parallel bilayer of GaSe-type AlSe on ZrS₂ in AbC BccB stacking, stacking listed bottom to top, anions in uppercase, layers strained to a common in-plane lattice constant
functional: LDA
remark: not checked against measurements
energy relative to AbC AbbA stacking: 20.84 meV per unit cell
perpendicular distance between facing atomic planes of neighbouring layers: 3.048 Å
Δφ (electrostatic potential in vacuum, above minus below): 117.2 mV
frequency of the shearing vibration between rigid layers: 12.6 cm⁻¹
rigid-layer breathing mode frequency: 35.0 cm⁻¹